Simulation summary

According to DFT-LDA, Ag2CdSnS2Se2 (space group Fmm2) (remark: doubtful: it includes the strain energy of another functional's geometry) has a formation energy of -0.3 eV per atom. According to r²SCAN, PdGe2TeS4Se (space group P1) (on the lattice of PdPt2TeS4Se) has a density of states within about 0.2 eV of the Fermi level of 0.167 states/eV per atom.